DFT results

r2SCAN meta-GGA run on KTlSeO3 in P63 finished: energy of formation = -1.22 eV per atom
r²SCAN+U run on MgZnMn2O4 in Pm finished: energy of formation = -2.14 eV per atom
r²SCAN+rVV10 run on TlTaOI4 in C2 finished: energy of formation = -1.11 eV per atom
r2SCAN meta-GGA run on Fe2Sc3Ga3S12 in P6_3 finished: energy of formation = -1.20 eV per atom
r2SCAN meta-GGA run on Gd2LuPt2 in P4/mbm finished: energy of formation = -1.08 eV per atom
DFT (PBE) run on ZrBr in C2/m finished: energy of formation = -0.85 eV per atom
DFT (PBE) run on CdSbS2Br in C2/m finished: energy of formation = -0.52 eV per atom
r2SCAN meta-GGA run on Hf3Ru5B2 in P4/mbm, spin polarisation off finished: energy of formation = -0.73 eV per atom
r2SCAN meta-GGA run on BaRu2C2 in I4/mmm finished: energy of formation = 0.05 eV per atom
r2SCAN meta-GGA run on CoMnS2 in P-3m1 finished: energy of formation = -0.71 eV per atom
r2SCAN meta-GGA run on LiLaSiO4 in Pna2_1 finished: energy of formation = -3.23 eV per atom
r2SCAN meta-GGA run on shandite-type Rh3In2S2 finished: energy of formation = -0.62 eV per atom
r2SCAN meta-GGA run on Ta9H7 in Imm2 finished: energy of formation = -0.20 eV per atom
r²SCAN+U run on Mn6Cr2O9 in R-3 finished: energy of formation = -2.04 eV per atom
r2SCAN meta-GGA run on Cs2BiInI6 in I4/m finished: energy of formation = -1.06 eV per atom
r²SCAN+rVV10 run on TlPO3 in P-31c finished: energy of formation = -1.81 eV per atom